{"compound": "BaTiF6", "space_group": "R-3m", "system": "holes", "method": "r²SCAN + SOC", "maximum PF/τ at room temperature [×10¹⁰ W/(m K² s)]": 9.7, "maximum PF/τ at 600 K [×10¹⁰ W/(m K² s)]": 22, "maximum PF/τ at 900 K [×10¹⁰ W/(m K² s)]": 28}
{"compound": "AgMgP", "space_group": "No. 216", "method": "r2SCAN", "remark": "signs depend on the cell's orientation", "piezoelectric charge coefficient d14 [pC/N]": -5.7}
{"compound": "PdLi2P2O7", "space_group": "No. 74", "system": "temperature: 300 K", "method": "r2SCAN", "50% quantile of the κL-weighted phonon frequency distribution for a 100 nm grain size [cm-1]": 63, "90% quantile of the κL-weighted phonon frequency distribution for a 100 nm grain size [cm-1]": 221}
{"compound": "anatase TiO2", "method": "r2SCAN", "elastic compliance sum S11 + S12 at 0 K [1/TPa]": 3.42, "0 K compliance matrix element S13 [1/TPa]": -2.46, "0 K compliance matrix element S33 [1/TPa]": 8.36}